Calculated properties

Calculations on a neutral vacant Se site (site 1 of 7) in Ga7InSe7S (space group P3m1) (48-atom cell) with HSE06@PBE yield a calculated max. energy gap near E_F of 0.913 eV and a calculated energy of the lowest unoccupied state relative to the highest occupied state of 0.913 eV.